DFT (r2SCAN) run on F3FrMg in Pm-3m finished: ε(0) = 9.0
DFT (r2SCAN) run on BaClN3 in P21/m finished: ε(0) = 7.7
DFT (r2SCAN) run on MoO7Si2 in C2 finished: ε(0) = 4.2
r2SCAN+rVV10 run on Tl4InBrCl4 in R-3m finished: ε(0) = 84.7
DFT (r2SCAN) run on Na4TeO5 in P-1 finished: ε(0) = 12.4
r2SCAN+rVV10 run on As4Sr3Zn3 in I-43d finished: ε(0) = 27.4
DFT (r2SCAN) run on α-Bi2O11Ti4 finished: ε(0) = 55.8 [lab value: static permittivity = 47 (ceramic, microwave)]
r2SCAN+rVV10 run on Bi2Se4Sn in R-3m finished: ε(0) = 103.1